Compound	Symmetry	Case	Method	Remark	Result
amorphous mixed oxide of indium, gallium and zinc in the atomic proportions 1:4:1	-	Ga atom (bonded to 4 O; 2.26 Å from the defect) at an O vacancy (charge +2; the missing O was bonded to 3 Ga; nearest metals Ga at 2.3 Å, Ga at 2.3 Å, Ga at 2.9 Å, Zn at 3.0 Å and Ga at 3.0 Å)	HSE06 on r2SCAN geometries	such values missed their lab check; a learned potential made the glass; includes a lasting rearrangement of the glass	⁷¹Ga quadrupole coupling C_Q (eQV_zz/h) 23.5 MHz
molybdenum monocarbide	P-6m2	vacancy-mediated Pt diffusion, on Mo's site, paired with a vacancy of Mo	r2SCAN	not checked against measurements; activation energies built on it missed their lab check	migration barrier within the (001) plane 3.33 eV; upper bound on the 3D migration barrier 3.62 eV; maximum saddle-point energy of the dopant-moving jumps, with the lowest dopant–vacancy pair as zero 3.27 eV